First-principles data

When orthorhombic Ga3PAs2 (space group Imm2) is calculated with DFT (PBEsol), the shear modulus (Hill average) is 46.45 GPa, the Young's modulus (Hill average) is 115.3 GPa, the Poisson's ratio (Hill average) is 0.241, the Vickers hardness (empirical estimate) is 7.014 GPa and the longitudinal speed of sound in a polycrystal is 5.242 km/s.